First-principles data

1. orthorhombic HfRbF$_{5}$ in Cmce: r²SCAN atomization energy per atom with SOC 5.45 eV atom⁻¹
2. orthorhombic WYB$_{4}$ in Pbam: r²SCAN atomization energy per atom with SOC 6.70 eV atom⁻¹
3. monoclinic IrP$_{3}$O$_{9}$ in Cc: r²SCAN atomization energy per atom with SOC 5.18 eV atom⁻¹
4. tetragonal WKRb$_{2}$S$_{4}$ in I$\bar{4}$: r2SCAN+rVV10 atomization energy per atom with SOC 3.92 eV atom⁻¹
5. orthorhombic Ru$_{5}$Nb$_{6}$Ta in Cmmm: r²SCAN atomization energy per atom with SOC 6.59 eV atom⁻¹
6. cubic AlCoMnTa in F$\bar{4}$3m: r²SCAN atomization energy per atom with SOC 5.06 eV atom⁻¹
7. monoclinic NaTa$_{2}$Si$_{2}$O$_{12}$P in Cc: r²SCAN atomization energy per atom with SOC 6.40 eV atom⁻¹
8. cubic OsLaNaH$_{6}$ in F$\bar{4}$3m: r²SCAN atomization energy per atom with SOC 3.56 eV atom⁻¹